Computed values

crystal, symmetry, system, theory, remark, "strain derivative of the defect formation energy, dE_f/dε, for biaxial tension in the (001) plane, q = +3, EF at the VBM [meV/%]", "strain sensitivity of the charged-state formation energy at the VBM, q = +3, uniaxial tensile stress along [100], signed per unit tensile strain [meV/%]"
monoclinic HfO2, P21/c, "interstitial H next to interstitial N, in its lowest form at each charge", HSE06, the pair may not be bound; the supercell may bias an open shell's anisotropy; not checked against measurements, -100, 14